Simulation summary

Q: What does r²SCAN give for the (11-20) surface of MgHfN2 [P3m1]?
A: The surface energy is 2.07 J/m2.